{"compound": "CdPtGe2O4", "space_group": "Cm", "method": "rev-vdW-DF2", "mean bond length between the Pt site and its 4 nearest neighbours [angstrom]": 2.215}